{"compound": "bare Mo(110) versus amorphous Si3N4 with 4.3 NH2 and 4.3 NH per nm²", "system": "initial uptake of Mo(CO)6 after the inhibitor pivalic acid (100 Pa; a full layer wherever it stays), p_precursor = 10 Pa", "method": "transition-state theory on optB88-vdW//r2SCAN+rVV10 (no better than guessing on published processes)", "remark": "r2SCAN+rVV10 missed its lab check on sticking probabilities; first steps on ideal surfaces, not a film's selectivity; one patch of a glass that a learned potential made; the limits are for a further step that takes 1 s or no time; the slab has a lower form; this approach missed its lab check on selectivity; uptake on Mo(110) is rough; uptake on Si3N4 is rough", "log10 uptake-rate ratio, Mo(110) over Si3N4, at 150 °C (lower bound)": -6.2, "upper limit of the log10 uptake-rate ratio Mo(110)/Si3N4 at 150 °C": 3.8}